First-principles data

compound	symmetry	system	method	remark	result
cyclo[C(CHCH3)CHCHCHCH] adsorbed on Ni-terminated δ-Ni2Si(100) (axes b < a < c) precovered with 15.3 Si per nm²	-	in-plane cell area 1.05 nm²	RPBE//rev-vdW-DF2	the same calculation in rev-vdW-DF2 missed its lab check on clean surfaces	energy of adsorption (negative = exothermic) -0.68 eV; adsorption energy relative to that on the clean surface (positive = destabilized) 0.44 eV
OH-covered monoclinic HfO2(-111) (2.3 terminal OH nm⁻², 2.3 bridging OH nm⁻²)	-	band of the O-H stretch of weakly hydrogen-bonded OH bonded to two Hf (one mode per cell) at the reacting site after the step O-H* + SiH3(NSi2H6) → O-SiH3* + disilazane, in-plane cell area of 1.3 nm²	r2SCAN+rVV10	not checked against measurements; the product may have lower forms	IR intensity per cell with the field normal to the surface 14 km/mol
3C-SiC (F-43m) with S on 3.12% of the Si sites (1.5×10²¹ cm⁻³)	-	periodic array of neutral dopants, at the undoped r2SCAN lattice, site symmetry 3m, no spin-orbit coupling	HSE06 on r2SCAN geometries	not checked against measurements	energy shift upon doping of the lowest component of the split valence band maximum -0.070 eV; spectral weight of the lowest VBM-derived level 64 %; shift caused by doping in the second lowest of the levels split from the top of the valence band 0.131 eV; share of the valence-band-edge spectral weight in the second-lowest split level 27 %
Ca/Hf co-doped BaTiO3 perovskite (2 Ca replacing Ba and 2 Hf replacing Ti per 8 f.u.)	-	quasi-random site occupation (one cell), zero-stress geometry	HSE06 on r2SCAN+rVV10 geometries	not checked against measurements	ΔE vs. 0.75 BaTiO3 (perovskite) + 0.25 CaHfO3 (perovskite) 85.3 meV per formula unit
Ga dangling bond back-bonded to three N atoms near the interface of SiO2 on the polar faces of GaN	-	0.7 Å into the GaN from interface 1, the Ga face, (0001), of GaN against SiO2, total charge 0, reaction: Ga• + HCl → Ga-Cl + H	HISS	one path at one site in one model; the released atom ends up bonded, not free; an end point may not be fully relaxed; not checked against measurements	relative energy of the final state (zero: separated neutral dangling bond and HCl gas molecule) 1.22 eV
Al(CH3)2Cl(ads) → Al(CH3)2(ads) + Cl(ads) on Al-terminated Al3Ta(110), CH3O-precovered at 8.6 nm⁻²	-	in-plane cell area 1.4 nm²	rev-vdW-DF2	this method missed its lab check on clean surfaces' barriers; the layer has a lower arrangement that the search missed; the saddle has no imaginary mode on a rigid slab; the surface itself rearranges; the layer rearranges into a higher form than its reference, and a lower one may exist; it binds differently on the clean surface; the clean surface's value is doubtful	difference in gas-referenced transition-state energy between the covered and clean surfaces (covered − clean) 2.50 eV
amorphous In-Ga-Zn-O (In:Ga:Zn = 4:2:3)	-	Ga atom (neighbours O at 1.82, 1.87 and 1.89 Å; H at 1.58 Å; nearest metal Zn at 3.20 Å; 1.58 Å from the defect) at an O vacancy with one H 3.4 Å away (charge -1; as H on metal; the missing O was bonded to 1 In, 1 Ga and 2 Zn; the metals nearest to the vacant site are In at 1.4 Å, In at 2.1 Å, In at 2.1 Å, Zn at 3.0 Å and Ga at 3.4 Å)	LAK on r2SCAN geometries	such values missed their lab check; a learned potential made the glass; metals trap two of the electrons, and in HSE06 such forms are almost never as stable as charge +1	C_Q(⁷¹Ga) 17.3 MHz; asymmetry parameter η of the electric field gradient tensor 0.66
Ta_Hf near the a-HfO2/a-SiO2 interface	-	0.1 Å from interface 2 in a-HfO2, coordinated by 7 O	DFT-r2SCAN	one site in one model; a metastable level in HSE06; the glass itself may hold the carrier; includes a wider rearrangement of the stack; the same calculation in HSE06 missed its lab check	defect level (+1/0) above EV of a-HfO2 3.61 eV
the product complex of the gas-phase ligand exchange TiHBr3 + AlH3 → TiH2Br2 + AlH2Br	-	singlet	ωB97M-V//ωB97X-D3(BJ)	not checked against measurements	enthalpy change from the free reactants at 298 K -113.5 kJ/mol
polar orthorhombic (Pca21) ZrO2 with 12.5% Ce on the cation sites, the dopants filling adjacent cation planes in turn, normal to the a axis	-	Zr28Ce4O64 periodic cell, no epitaxial constraint, relaxed lattice	DFT (LDA)	not checked against measurements	polycrystalline bulk modulus in the Hill approximation 213 GPa; shear modulus (Voigt–Reuss–Hill average) 100 GPa
cyclo[C(CH2CH3)(SiI3)CHCHCHCH](ads) → EtCp(ads) + SiI3(ads) on NiSi(010) with Ni/Si termination (b < a < c setting)	-	-	RPBE//rev-vdW-DF2	not checked against measurements; an adsorbate has partly split; may include a sideways shift of the top layer, which this method favours	ΔE of reaction with adsorbates at infinite separation -0.92 eV
amorphous In-Ga oxide (In:Ga = 1:1)	-	Ga atom (bonded to 4 O at 1.81 to 1.88 Å), defect-free, quenched sample 6	r2SCAN with semicore states	such values missed their lab check; a learned potential made the glass	C_Q(⁷¹Ga) -15.8 MHz
V_O near the interface of m-ZrO2 (001) over amorphous SiO2	-	0.2 Å into the monoclinic ZrO2 from interface 1, total charge 0, reaction: the O vacancy + H2 → 2 H on its cations	HISS	one path at one site in one model; not checked against measurements	activation barrier in the forward direction 0.72 eV; Ea,rev 1.90 eV; reaction energy, ΔE -1.18 eV
the intermediate in the aqueous cleavage of the Si-C bond of SiF3-CH2SiH3 (a cluster model of SiC or SiCO) by water (helped by NH3)	-	3 further explicit waters, etchant at 1 mol/L, associative path; at this point: adduct	B3LYP-D4/C-PCM	-	Si(central)–C(leaving) bond length 1.865 Å; internuclear separation R(Si–O) of the new bond 1.684 Å; angle between the newly formed bond and the leaving-group bond 123 degrees
4H-SiC(0001) with one OH group on each top-layer Si	-	reaction O-H* + TiCl4 → O-TiCl3* + HCl (first ligand exchange), in-plane supercell area of 0.98 nm²	HSE06-D3(BJ)//r2SCAN+rVV10	r2SCAN+rVV10 missed its lab check on barriers; a higher saddle may lie on the way; on the hexagonally stacked one of this polytype's two terraces	energy barrier relative to the adsorbed reactants 0.80 eV; ETS relative to the separated reactants 0.28 eV; reverse activation barrier Ea,r with respect to the adsorbed products 1.06 eV; overall barrier for reaction and desorption, taken as the largest uphill energy difference from any earlier to any later state 0.80 eV
the aqueous cleavage of the Si-O bond of Si(CH3)2-O in the ring Si(CH3)2O(SiH2O) (a cluster model of a low-k organosilicate) by HF with H3O⁺	-	3 further explicit waters, etchant at 1 mol/L, its parts already together, associative path	ωB97M-V/SMD//B3LYP-D4	this method missed its lab check; in ωB97M-V/SMD it lies below a neighboring minimum, so is no barrier from that side	TS2 free energy referenced to the free reactants (H-transfer step, T = 25 °C) 30.9 kJ/mol
reaction HCl* → Cl* + H* on Al/Co-terminated CoAl(110) precovered with 7.7 Cl per nm²	-	in-plane cell area 0.91 nm²	rev-vdW-DF2	this method missed its lab check on clean surfaces' barriers; the saddle is mainly another motion than the bond's breaking; the clean surface's value is doubtful	difference in gas-referenced transition-state energy between the covered and clean surfaces (covered − clean) 0.34 eV
gas-phase dissociative ionization e⁻ + Sc(OH)(OiPr)2 → Sc(OH)(OiPr)⁺ + OiPr + 2 e⁻	-	-	ωB97M-V//ωB97X-D3(BJ)	not checked against measurements	0 K thermochemical limit for the reaction 10.66 eV
a free-standing (001) film of 6 cation layers cut from polar orthorhombic (Pca21) Hf0.5Zr0.5O2	-	polar axis c, Hf and Zr in alternate planes, 1×2 cell, with 2 × (OH⁻ added on the positive face and H⁺ added on the negative face), doped with 1 Ba for Hf and 1 O vacancy per 53 Å² cell, dopants in the outermost cation layer at the polarization's positive face	PBEsol on r2SCAN+rVV10 geometries	the same calculation in r2SCAN+rVV10 missed its lab check; includes a lasting rearrangement of the host; includes a rearrangement of a face with the dopants in the middle	energy change on moving Ba out of the middle of the film, negative if favorable -2.049 eV per Ba
ordered In0.25Al0.75P	P-43m	Bi_P defect, ordered structure, atoms exchanged with the bulk elements	DFT-HSE06	not checked against measurements	formation energy for EF in the middle of the band gap 1.91 eV; lowest-formation-energy charge state at midgap 0.00 e; formation energy at the VBM for charge state +1 1.68 eV; formation energy at the VBM for charge state 0 1.91 eV
Mo(CH2CHCH2)Cp(CO)2 adsorbed on Mo(321) precovered with 10.8 NH per nm²	-	in-plane cell area 1.67 nm²	rev-vdW-DF2	an adsorbed state may be short-lived; it may split as it lands	longest Mo–C bond in the adsorbed species 2.40 Å; max. C-C bond length (adsorbate) 1.43 Å; adsorbate C–O bond length 1.17 Å
hydrogen interstitial defect in amorphous In-W-Zn oxide of metal composition In:W:Zn = 3:1:2	-	155-atom supercell, sample 5	HSE06 + transition-state theory with r2SCAN prefactors	a learned potential made the glass; the activation energy is too high, to judge by measurements on In-Ga-Zn oxides	base-10 logarithm of the defect diffusivity in cm²/s at 100 °C, Fermi energy at the conduction band edge, with trapping at charge -1 -28.9; base-10 logarithm of the defect diffusivity in cm²/s at 200 °C, Fermi energy at the conduction band edge, with trapping at charge -1 -23.1; base-10 logarithm of the defect diffusivity in cm²/s at 300 °C, Fermi energy at the conduction band edge, with trapping at charge -1 -19.2; base-10 logarithm of the defect diffusivity in cm²/s at 400 °C, Fermi energy at the conduction band edge, with trapping at charge -1 -16.5
O-deficient, Ag-doped monoclinic Hf0.5Zr0.5O2 (P21/c), 6.25% of cation sites holding Ag and 4.69% of O sites empty for charge neutrality	-	stress-free, Hf15Zr15Ag2O61 SQS supercell, one configuration	DFT-HSE06	not checked against measurements	ε∞ (mean) 4.35
hexagonal SiC (4H, P6₃mc) with 1.3×10²¹ Tl atoms/cm³ occupying 2.78% of the C positions	-	neutral impurity under periodic boundary conditions, hexagonal-layer site surrounded by 4 Si, site-symmetry group 3m, cell held at the undoped r2SCAN lattice, without spin-orbit coupling	HSE06 on r2SCAN geometries	not checked against measurements; another form is close in energy, and other methods may prefer it	calculated E − E_VBM of the second-lowest majority-spin impurity band in the gap, band average 1.56 eV; calculated bottom of the second-lowest majority-spin impurity band in the gap above the valence band edge 1.33 eV; calculated upper edge of the second-lowest majority-channel impurity band within the gap, above the valence-band edge 2.23 eV; fractional occupancy of the second-lowest impurity band in the band gap, majority spin 100 %; Tl weight of the second-lowest majority-spin in-gap impurity band 30 %; weight of the second-lowest majority-spin in-gap impurity band on the atoms neighboring Tl 25 %